Calculations on a magnesium-on-indium substitution (site 1 of 3) in Pt3In2 (P63/mmc, No. 194) (substitution level 1/16) with r2SCAN meta-GGA yield an a-axis length of 5.604 Å, a c lattice constant of 13.80 Å, an average distance from the impurity site to the 6 nearest atoms of 2.698 Å and a ΔV/V (per-atom volumes) of -0.502 %.